Task: estimate the r2SCAN result for tetragonal Zn3Ge7P6 (P-4m2, No. 115).
Answer: magnetic moment per atom 0.00 μB per atom

Q: What does r2SCAN+rVV10, against HSE06's band edges give for H_i in tetragonal B14As3P11 (P-4m2, No. 115)?
A: The depth of the deepest CTL from the closest band edge is 0.68 eV, the donor CTL below the CB minimum is 0.68 eV, the acceptor level above the VBM is 0.90 eV and the formation energy of H_i⁺ at the VBM is 2.51 eV.

Q: What does r2SCAN give for triclinic Ba8Sr8Ca7GdMo8O47N (P1, No. 1)?
A: The elastic modulus (E) is 151 GPa.

Q: What does r2SCAN+rVV10 give for cubic PbCdS2 (Fd-3m, No. 227)?
A: The bulk modulus K is 72 GPa.

Q: What does HSE06 give for SnIrCl5 (P21)?
A: The calculated smallest valence-to-conduction band separation at the same k-point is 3.33 eV.

Q: What does r2SCAN give for rhombohedral ScIn7O12 (R-3, No. 148)?
A: The bulk modulus K is 178 GPa.

Task: estimate the r2SCAN+U+rVV10 result for the (3 0 1) surface plane of orthorhombic CuGeO3 (Pmmn, No. 59) (remark: perhaps lowered by a distortion).
Answer: surface energy per unit area 0.31 J m-2

Q: What does r2SCAN+D4 give for the (12-34) surface plane of trigonal CdP2O6N2H6 (P-3, No. 147)?
A: The surface energy per unit area is 0.52 J m-2.